Ti5V7 in P-3m1, (10-10) surface, 12.9 Å film
functional: DFT-PBEsol
calculated band gap: 0.00 eV

ThSe2Cl2 in C2/m, freestanding sheet, 1 layer thick
functional: HSE06+D3(BJ)
calculated band gap: 2.94 eV